Simulation summary

Q: What does LDA give for ScGeIO6 (space group P312, #149) (remark: doubtful: the cell's symmetry or starting geometry may have kept it from a lower structure)?
A: The threshold energy for strong absorption (10 per micrometer) is 2.139 eV, the optical reflectivity at a wavelength of 589 nm is 20.64 %, the n(589 nm) is 2.572, the optical extinction coefficient at a wavelength of 589 nm is 0.451, the n(193 nm) is 2.195 and the optical extinction coefficient at a wavelength of 193 nm is 1.161.

Q: What does PBEsol give for NiHfGe2 (space group Pmn21, #31) ((100) plane strained biaxially by +3%, remaining dimensions unchanged)?
A: The mean density of states in a window of roughly ±0.2 eV centred on E_F is 0.426 states/eV per atom, the E(ε) − E(0) is 20.64 meV/atom and the mean biaxial stress (tension positive) is 6.755 GPa.

Task: estimate the LDA result for CuNb2 (space group I4/mcm, #140).
Answer: mean atomic volume 15.3 Å³/atom

Q: What does LDA give for TiLi2K2Se4 (space group C222, #21)?
A: The calculated smallest direct gap is 1.706 eV.

Q: What does r2SCAN-L give for Al2Fe3Ti (space group P4/mmm, #123) (remark: doubtful: it includes the strain energy of another functional's geometry)?
A: The heat of formation is -0.35 eV/atom.

Q: What does DD-PBE0 give for Mg2PN3 (space group Cmce, #64)?
A: The threshold energy for strong absorption (10 per micrometer) is 6.754 eV, the optical reflectivity at a wavelength of 589 nm is 11.52 %, the n(589 nm) is 2.027, the optical extinction coefficient at a wavelength of 589 nm is 0.000, the n(193 nm) is 2.549 and the optical extinction coefficient at a wavelength of 193 nm is 0.069.

Task: estimate the LDA result for GaSc5N6 (space group P4/mmm, #123) (remark: doubtful: it includes the strain energy of another functional's geometry).
Answer: heat of formation -2.20 eV/atom

Q: What does PBEsol+D3(BJ) give for LaSO (space group Cmce, #64) (-3.6% equibiaxial strain in (010))?
A: The electron effective mass m* is 0.61 m₀.

Q: What does BEEF-vdW give for ZnCuCaGe2 (space group I-4m2, #119)?
A: The mean density of states in a window of roughly ±0.2 eV centred on E_F is 0.207 states/eV per atom.

Q: What does TASK give for BeZn3SeTe3 (space group Amm2)?
A: The m_h* (harmonic average over directions) is 0.303 m₀.

Q: What does PET-OMat-S (machine-learned potential) give for Sn3AuSr (space group I4mm, #107)?
A: The lowest zone-centre optic mode frequency (negative when imaginary) is 32.61 cm^-1.

Task: estimate the HSE06 result for Y4Al3N7 (space group R3m).
Answer: calculated density 5.378 g/cc, average nearest-neighbor distance 2.252 Å, cell length a 3.230 Å, c 54.81 Å and average of the 6 shortest interatomic distances from the Y site 2.358 Å

Task: estimate the HSE06 result for BeCd7S7Se (space group R3m, #160).
Answer: calculated smallest direct gap 2.180 eV

Task: estimate the rigid-ion Morse (force field) result for Zn2CaO3 (space group Immm, #71) (remark: without LO-TO splitting).
Answer: highest optical phonon frequency at Γ 698 cm^-1

Task: estimate the LDA result for Al2In4N5As (space group P3m1, #156) (remark: doubtful: it includes the strain energy of another functional's geometry).
Answer: heat of formation -0.46 eV/atom

Task: estimate the TASK result for Y2ZnSnO6 (space group C2/m) (at 7.5 GPa).
Answer: calculated energy band gap 4.50 eV